DFT results

CH3CCH2* → CH2CCH2* + H* on Ni/Si-terminated NiSi(111) by harmonic transition-state theory on optB88-vdW//rev-vdW-DF2 (remark: the same calculation in rev-vdW-DF2 missed its lab check on barriers) -> log10(kf/s⁻¹) at 200 °C -2.4, log10(kf/s⁻¹) at 300 °C 0.3, log10(kf/s⁻¹) at 400 °C 2.2, log₁₀(k_−1/s⁻¹), reverse step, per site with θ = 1 for each reacting adsorbate, T = 300 °C 2.0